Calculations on the (100) tetragonal Mg2CdZn2S5 surface (space group I-4m2, No. 119) (3.9 Å film) with N12 yield an electron affinity of 3.07 eV. Calculations on the (11-20) surface of Cd4ZnSSe4 (space group R3m) (4.2 Å film) with DFT-r2SCAN yield an electron affinity of 3.65 eV. With DFT-PBEsol, we obtain for the (100) monoclinic ZrSnS4 surface (space group P2_1, No. 4) (18.7 Å film) an electron affinity of 5.87 eV. Calculations on a slab cut parallel to the (11-20) plane of CuIrS2 (about 14 Å thick (on the ordered crystal's own axes), with Rh for the outermost Ir) with DFT-r2SCAN yield an electron affinity of 5.05 eV. With PBEsol+D3(BJ), we obtain for the (010) monoclinic CuBSSe surface (space group Cc, No. 9) (3.6 Å film) an electron affinity of 3.92 eV. With DFT-r2SCAN, we obtain for P substituting for S (site 2 of 6) in a sheet of W4MoS6Te4 (1 in 18) (remark: doubtful) an electron affinity of 4.76 eV. Calculations on a nanosheet of monoclinic Sb2SeTe2 (space group C2/m, No. 12) (2 layers) with DFT (LDA) yield an electron affinity of 4.55 eV. With rMS-RPBEl, we obtain for the (11-20) rhombohedral LaTlSSe surface (space group R3m, No. 160) (6.4 Å film) an electron affinity of 2.50 eV. Calculations on a nanosheet of triclinic Si2Te2I (space group P-1, No. 2) (4 layers) with HSE06+D3 yield an electron affinity of 3.23 eV. Calculations on a nanosheet of trigonal Sb2Te3 (space group P-3m1, No. 164) (3 layers) with DFT (LDA) yield an electron affinity of 4.61 eV. With HSE12s, we obtain for the (110) cubic Cs2TlMnCl6 surface (space group Fm-3m, No. 225) (7.5 Å film) (remark: doubtful: this k-mesh is coarse for a metal) an electron affinity of 5.60 eV. Calculations on the (100) monoclinic Pb4Se3Te surface (space group P2_1/m, No. 11) (10.1 Å film) with BLYP (remark: doubtful: the cells may differ in a second way, such as a distortion that only some of them made, so their differences needn't come from the stated change) yield an electron affinity of 3.08 eV.